Q: What does r2SCAN+rVV10 give for polar orthorhombic (Pca21) HfO2 with La on 6.25% of the cation sites and Ta on 6.25% of the cation sites (clamped to the polar phase's (001) plane at -2% biaxial strain, in its own lowest orientation, one quasi-random Hf28La2Ta2O64 cell) (remark: not checked against measurements)?
A: The shortest edge of the pseudocubic cell is 4.957 Å, the middle edge of the pseudocubic cell is 5.150 Å and the longest edge of the pseudocubic cell is 5.277 Å.

Q: What does GGA-PBEsol give for antipolar orthorhombic (Pbca) ZrO2 with La on 6.25% of the cation sites and compensating vacancies on 1.56% of the O sites (clamped to the polar phase's (001) plane at 0% biaxial strain, in its own lowest orientation, one quasi-random Zr30La2O63 cell) (remark: not checked against measurements)?
A: The shortest edge of the pseudocubic cell is 5.076 Å, the middle edge of the pseudocubic cell is 5.103 Å and the longest edge of the pseudocubic cell is 5.284 Å.

Task: estimate the DFT-LDA result for non-polar orthorhombic (Pbcn) HfO2 with Sc on 9.38% of the cation sites and V on 9.38% of the cation sites (stress-free, one quasi-random Hf26Sc3V3O64 cell) (remark: not checked against measurements).
Answer: shortest edge of the pseudocubic cell 4.837 Å, middle edge of the pseudocubic cell 5.100 Å and longest edge of the pseudocubic cell 5.612 Å

Task: estimate the GGA-PBEsol result for Ce:HfO$_2$ in the antipolar Pbca phase, 6.25 cation% Ce (clamped to the polar phase's (001) plane at +1% biaxial strain, in its own lowest orientation, one quasi-random Hf30Ce2O64 cell) (remark: not checked against measurements).
Answer: shortest edge of the pseudocubic cell 4.985 Å, middle edge of the pseudocubic cell 5.096 Å and longest edge of the pseudocubic cell 5.300 Å

Q: What does DFT-LDA give for tetragonal (P42/nmc) ZrO2 with Ca on 3.12% of the cation sites and W on 3.12% of the cation sites (stress-free, one quasi-random Zr30CaWO64 cell) (remark: not checked against measurements)?
A: The shortest edge of the pseudocubic cell is 5.037 Å, the middle edge of the pseudocubic cell is 5.049 Å and the longest edge of the pseudocubic cell is 5.104 Å.

Task: estimate the r2SCAN+rVV10 result for tetragonal (P42/nmc) HfO$_2$:La with La at a cation-site fraction of 12.5% and compensating V_O at an O-site fraction of 3.12% (clamped to the polar phase's (001) plane at +2% biaxial strain, in its own lowest orientation, one quasi-random Hf28La4O62 cell) (remark: not checked against measurements; the tetragonal cell is distorted, and is tetragonal only on average).
Answer: shortest edge of the pseudocubic cell 5.079 Å, middle edge of the pseudocubic cell 5.196 Å and longest edge of the pseudocubic cell 5.374 Å

Task: estimate the GGA-PBEsol result for scandium-doped ZrO$_2$ in the polar Pca2_1 phase, Sc on 12.5% of cation sites with compensating V_O on 3.12% of O sites (clamped to the polar phase's (111) plane at 0% biaxial strain, in its own lowest orientation, one quasi-random Zr28Sc4O62 cell) (remark: not checked against measurements; the best-oriented polar phase is strongly distorted).
Answer: shortest edge of the pseudocubic cell 5.053 Å, middle edge of the pseudocubic cell 5.096 Å and longest edge of the pseudocubic cell 5.219 Å

Task: estimate the GGA-PBEsol result for polar orthorhombic (Pca21) ZrO2 with La on 12.5% of the cation sites and compensating vacancies on 3.12% of the O sites (clamped to the polar phase's (001) plane at -2% biaxial strain, in its own lowest orientation, one quasi-random Zr28La4O62 cell) (remark: not checked against measurements; the best-oriented polar phase is strongly distorted).
Answer: shortest edge of the pseudocubic cell 5.025 Å, middle edge of the pseudocubic cell 5.152 Å and longest edge of the pseudocubic cell 5.314 Å

Q: What does DFT-LDA give for Y,Nb co-doped antipolar orthorhombic Pbca HfO$_2$ with 6.25% Y and 6.25% Nb on the cation sites (clamped to the polar phase's (001) plane at +2% biaxial strain, in its own lowest orientation, one quasi-random Hf28Y2Nb2O64 cell) (remark: not checked against measurements)?
A: The shortest edge of the pseudocubic cell is 4.881 Å, the middle edge of the pseudocubic cell is 5.089 Å and the longest edge of the pseudocubic cell is 5.293 Å.

Q: What does r²SCAN give for tetragonal (P42/nmc) Hf$_{0.25}$Zr$_{0.75}$O$_2$:Y with Y at a cation-site fraction of 6.25% and compensating V_O at an O-site fraction of 1.56% (stress-free, one quasi-random Zr23Hf7Y2O63 cell)?
A: The shortest edge of the pseudocubic cell is 5.101 Å, the middle edge of the pseudocubic cell is 5.107 Å and the longest edge of the pseudocubic cell is 5.201 Å.

Q: What does DFT-LDA give for La,W co-doped antipolar orthorhombic Pbca ZrO$_2$ with 6.25% La and 3.12% W on the cation sites (stress-free, one quasi-random Zr29La2WO64 cell) (remark: not checked against measurements)?
A: The shortest edge of the pseudocubic cell is 5.025 Å, the middle edge of the pseudocubic cell is 5.064 Å and the longest edge of the pseudocubic cell is 5.230 Å.

Q: What does r2SCAN+rVV10 give for Ho-doped m-ZrO$_2$ (P21/c), 6.25 cat% Ho, with 1.56% compensating O vacancies (stress-free, one quasi-random Zr30Ho2O63 cell) (remark: not checked against measurements)?
A: The shortest edge of the pseudocubic cell is 5.168 Å, the middle edge of the pseudocubic cell is 5.227 Å and the longest edge of the pseudocubic cell is 5.328 Å.